Computed values

formula & space group & case & theory & remark & result \\
\hline
MnFe$_{2}$NiGe$_{2}$ & P3m1 & - & DFT (PBE) & - & magnetic moment 0.99 μ_B/atom \\
alpha-quartz SiO$_{2}$ & - & (0001) plane strained biaxially by -1.5%, remaining dimensions unchanged & DFT (PBE) & - & average nearest-neighbor distance 1.625 Å; shortest O nearest-neighbour distance 1.625 Å; maximum first-shell O–neighbour separation r$_{max}$ 1.629 Å \\
Ta$_{2}$W$_{2}$MoN$_{5}$ & C2 & - & PET-OMat-S (machine-learned potential) & - & bulk modulus K 350 GPa \\
Sr$_{2}$TiZrO$_{6}$ & P4/mmm & P = 6 GPa & DFT (PBEsol) & - & average volume per atom 12.5 A^3/atom \\
Sn2Ge2Se3Te & P4/mmm & at 2 GPa & DFT (r2SCAN) & - & lattice parameter a 5.845 Å; c 5.902 Å; density 6.154 g/cc; average nearest-neighbor distance 2.923 Å; shortest Se nearest-neighbour distance 2.923 Å; maximum first-shell Se–neighbour separation r$_{max}$ 2.951 Å \\
Ni$_{3}$SO$_{6}$ & R3 & - & PET-OMat-S (machine-learned potential) & - & average volume per atom 9.4 A^3/atom \\
NaAgBr$_{2}$ & P3m1 & - & vdW-DF2 & - & formation energy -1.32 eV/atom \\
BN & - & freestanding sheet, biaxial strain ε$_{∥}$ = +2% & Tersoff (force field) & without LO-TO splitting & top zone-centre optical mode 1544 cm⁻¹ \\
Al$_{4}$Te$_{2}$SeS & P3m1 & - & PBE+D3(BJ) & - & m$_{h}$* (harmonic average over directions) 0.370 m0; Hill shear modulus 17.47 GPa; aggregate Young's modulus Y (VRH) 43.70 GPa; C$_{11}$ 83.57 GPa; C$_{12}$ 22.60 GPa \\
WZrS$_{2}$Te$_{2}$ & P$\bar{6}$m2 & - & optB88-vdW & - & average volume per atom 23.5 A^3/atom \\
CdZnTe$_{2}$ & P3m1 & -1% uniaxial deformation along [11$\bar{2}$0] & DFT (PBE) & - & average volume per atom 32.7 A^3/atom \\
GaSe & - & freestanding sheet, uniaxial strain of +1% parallel to the shortest primitive vector & DFT (PBE) & - & electron affinity χ 4.07 eV \\
rhombohedral Sb & R$\bar{3}$m & P = 0.5 GPa & DFT (PBE) & - & lowest optical-branch frequency at the BZ center (negative for an imaginary mode) 97.96 cm⁻¹ \\
Zn2Cl3Br & P3m1 & - & r²SCAN+D3(BJ) & - & formation energy -1.31 eV/atom \\
GaAlBN$_{3}$ & P3m1 & P = 8 GPa & DFT (PBEsol) & - & theoretical lowest direct bandgap 3.441 eV \\
Hf$_{4}$AlN$_{3}$ & P6$_{3}$/mmc & - & PET-OMat-S (machine-learned potential) & - & Hill shear modulus 118.0 GPa; aggregate Young's modulus Y (VRH) 293.0 GPa; C$_{11}$ 345.2 GPa; C$_{12}$ 111.2 GPa; C$_{13}$ 119.0 GPa; C$_{33}$ 313.0 GPa \\